binary-encounter-Bethe (BEB) theory on Hartree-Fock orbitals with an ωB97M-V threshold predicts that gaseous MoCl3(NMe2) (name: trichloro(dimethylamido)molybdenum) (remark: not checked against measurements; Hartree-Fock's electronic state may differ from DFT's) has a maximum total ionisation cross section by electron impact of 20.3 Å² and a peak position of the electron-impact ionization cross section of 75 eV. PBEsol on HSE06 geometries predicts that a substitutional Cu impurity at the Ti site in rutile titanium(IV) oxide (charge +2, spin 5/2, about C1 symmetry, nucleus: O with 3 Ti at 1.91 to 2.03 Å, 3.51 Å from the atom with the most spin, mean of 2 alike) (remark: a lower, rearranged state exists; not a gapped ground state in this method; the sign means little, as η is near 1) has an e²qQ/h for ¹⁷O of 0.82 MHz. CCSD(T)//ωB97X-D3(BJ) predicts that the gas-phase dissociative electron attachment e⁻ + BH2(SiMe3) → BH(SiMe3) + H⁻ (remark: not checked against measurements) has a thermochemical threshold at 0 K of 3.54 eV. DFT (LDA) gives Hf0.5Zr0.5O2:Sc (Pca2₁, 6.25% cation-site substitution, 1.56% of O sites vacant for charge balance) ((111)-oriented film, ε = -2% (biaxial), one Hf15Zr15Sc2O63 special quasirandom structure, monodomain, x1 along the long cell axis, x3 along P referenced to fluorite) (remark: not checked against measurements) an elastic constant C44 of 86 GPa, an elastic constant C55 of 96 GPa and an elastic constant C66 of 131 GPa.